Calculated properties

Crystal	Space group	Case	Method	Remark	Result
KBiSeTe	R3m	P substituting for Se, 1 in 7	HSE06	-	substitutional energy 2.58 eV
YGe2TaO8	I-4	neutral O vacancy (site 1 of 2), 24-atom cell, from the pure elements	SevenNet-l3i5 (machine-learned potential)	-	ΔEf 3.32 eV
Sc3AgIn2	P4/mmm	-	HISS	-	density of states within about 0.2 eV of the Fermi energy 0.449 states/eV per atom
(100) orthorhombic BiSnPt2 surface	Pmmn	thickness t = 8.4 Å	PBEsol	-	electron work function 4.47 eV
tetragonal Ru3CuNi2Pt2	I4mm	-	r2SCAN-L	doubtful: it includes the strain energy of another functional's geometry	ΔHf 0.14 eV per atom
(100) tetragonal TlAuS2 surface	P4/mbm	thickness t = 14.8 Å	HISS+SOC	-	conduction band minimum below the vacuum level 4.76 eV
PtCoCu2	I-4m2	-	PBEsol	-	density 13.01 g/cm^3; mean nearest-neighbor separation 2.575 angstrom; average nearest-neighbor distance around Cu (CN = 12) 2.581 angstrom; average nearest-neighbor distance around Co (CN = 12) 2.581 angstrom
(001) triclinic KHSe3 surface	P-1	thickness t = 18.9 Å	r2SCAN	-	VBM depth below vacuum 5.04 eV
tetragonal Hg4Pt4Zr	I4/mmm	-	PBEsol	-	volume 17.8 Å3/atom
(100) tetragonal InSrN surface	P4/nmm	thickness t = 3.8 Å	r2SCAN	-	mean nearest-neighbor separation 2.153 angstrom; slab thickness d between the centres of the outermost atoms 2.173 angstrom; shortest interatomic distance 2.032 angstrom
orthorhombic Ag2SiTeSe2	Imm2	-	PBEsol	-	volume 25.9 Å3/atom
RbHS	R3m	neutral S interstitial, 36-atom cell, from the pure elements	PBEsol	-	ΔEf 0.45 eV
cubic SnZnRh	F-43m	nickel on the zinc site (Ni_{Zn}), 1-in-8 replacement	r2SCAN	-	substitutional energy 0.84 eV
orthorhombic Ag3PSe4	Pmn21	gold on the silver site (Au_{Ag}) (site 1 of 2), 16.7% Au substitution	r2SCAN	-	lattice constant a 7.917 angstrom; cell length b 7.350 angstrom; c 6.680 angstrom; ⟨d⟩ from the doped site to its 6 NNs 2.804 angstrom; per-atom volume change ΔV/V0 -0.374 %
monoclinic ZrCs2Cl4Br2	C2/m	neutral bromine monovacancy (V_{Br}), 36-atom cell, chemical potentials of the pure elements	PBEsol	-	ΔEf 3.21 eV
(110) tetragonal Pd3RhSc4 surface	P4/mmm	thickness t = 6.8 Å	PBEsol	-	surface energy γ 1.42 J m⁻²
Au5Ag	Cmmm	-	PBEsol+D3(BJ)	-	density of states within about 0.2 eV of the Fermi energy 0.282 states/eV per atom
monoclinic Zn3SeTe2	Cc	-	PBEsol	-	lowest ω_opt(Γ) (< 0 if imaginary) 44.30 cm⁻¹
monoclinic CuNi2Ru	Cm	platinum on the copper site (Pt_{Cu}), 1-in-9 replacement	GAM	doubtful	net spin magnetic moment per cell 17.1 μ_B
Fe7Ni	P4/mmm	Pt substituting for Fe (site 2 of 3), 1 in 28	PBEsol	doubtful	density of states within about 0.4 eV of the Fermi energy 1.358 states/eV per atom; spin polarization around the Fermi energy 11.73 %; net spin magnetic moment per cell 29.76 μ_B; largest local spin magnetic moment μ_spin 1.885 μ_B
cubic MnCrVGe	F-43m	-	MACE-MPA-0 (machine-learned potential)	-	lowest ω_opt(Γ) (< 0 if imaginary) 211.0 cm⁻¹
TiNbCN	C2/m	-	r2SCAN	-	volume 10.4 Å3/atom
tetragonal Co2LaBP	I4mm	-	OFR2	-	density of states within about 0.4 eV of the Fermi energy 0.609 states/eV per atom
Ag8In3	C2/m	(100) surface, 13.5 Å film	HSE06	-	electron work function 4.03 eV